First-principles data

Na2YScTe4 in P2/m
functional: GGA-PBEsol
remark: doubtful
average electronic part of the relative permittivity: 8.637
isotropically averaged refractive index n(λ → ∞): 2.939

LuRhH6 in R-3m
functional: DFT-LDA
elastic stiffness constant C13: 57.93 GPa
elastic stiffness constant C33: 151.8 GPa
elastic stiffness constant C44: 42.72 GPa
ν (Hill average): 0.265
longitudinal acoustic velocity (polycrystalline average): 4.587 km s⁻¹
vt (polycrystal): 2.594 km s⁻¹

Cs3ReO4 in I-42m
functional: GGA-PBEsol
minimum optical phonon frequency ω_min at the Γ point (imaginary modes negative): 46.74 1/cm
average electronic part of the relative permittivity: 3.593
isotropically averaged refractive index n(λ → ∞): 1.895

BiTeF in P63mc, +1% biaxial strain in the (0001) plane
functional: r2SCAN meta-GGA
calculated direct band gap: 1.645 eV

SbInTe2 in R-3m
functional: r2SCAN meta-GGA
remark: without LO-TO splitting
highest-frequency Γ mode without LO–TO splitting: 124 1/cm

Ba4P2O in Cmce
functional: HSE06 hybrid DFT
cell parameter a: 7.155 Å
lattice parameter b: 16.60 Å
c-axis length: 7.471 Å
calculated density: 4.695 g/cm3
nearest-neighbor distance averaged over all atoms: 2.875 Å
mean O–neighbor distance (6 nearest neighbors): 2.727 Å

Ca2Mg2AsSe2Cl in Imm2
functional: DFT-LDA
remark: doubtful: it includes the strain energy of another functional's geometry
formation energy from the elements: -1.53 eV/atom

Na2GeBr2Cl2 in Cmmm, under uniaxial strain of +3% in the [010] direction
functional: GGA-PBEsol
calculated Eg: 2.72 eV

chalcopyrite AgFeSe2
functional: GGA-PBEsol
formation energy from the elements: -0.11 eV/atom

CaIn3Pd4 in Im-3m
functional: GGA-PBEsol
bulk modulus: 116 GPa

RhCu4Al3 in P3m1
functional: GGA-PBEsol
electrical resistivity at 300 K: 12.4 uOhm cm

CdMgPt2Al in I-4m2
functional: GGA-PBEsol
bulk modulus: 112 GPa

Ge5C3 in Cm, +1% (001) biaxial strain
functional: v2-sregTM
electronic density of states near the Fermi level (within about 0.2 eV): 0.093 states/eV per atom

EuMg6In2 in P4/mmm
functional: r2SCAN meta-GGA
volume: 25.0 Å³ per atom

half-Heusler MgPtSb
functional: PET-OMAD-S (machine-learned potential)
minimum optical phonon frequency ω_min at the Γ point (imaginary modes negative): 137.2 1/cm

Ta4Au in Fmmm
functional: BEEF-vdW
electronic density of states near the Fermi level (within about 0.4 eV): 0.959 states/eV per atom

In4AuSb5 in Imm2
functional: DFT-LDA
calculated Eg: 0.00 eV

AgNi2VS4 in P-42m
functional: optB86b-vdW
magnetic moment: 0.21 Bohr magnetons per atom

BaRhCu2 in R-3m
functional: GGA-PBEsol
electrical resistivity at 300 K: 16.6 uOhm cm

SiC in Imm2
functional: GGA-PBEsol
maximum distance from Si to its first-shell neighbors: 1.926 Å

SnHg5Se5Te in P3m1
functional: PET-OMat-S (machine-learned potential)
remark: without LO-TO splitting
highest-frequency Γ mode without LO–TO splitting: 141 1/cm

Mg3Zn2HgS6 in P3m1
functional: GGA-PBEsol
volume: 21.9 Å³ per atom

Sr5AsP7 in Cm
functional: GGA-PBEsol
remark: without LO-TO splitting
highest-frequency Γ mode without LO–TO splitting: 438 1/cm

BiGaF6 in R-3, +0.5% (11-20) biaxial strain
functional: HSE06 hybrid DFT
minimum optical phonon frequency ω_min at the Γ point (imaginary modes negative): 70.12 1/cm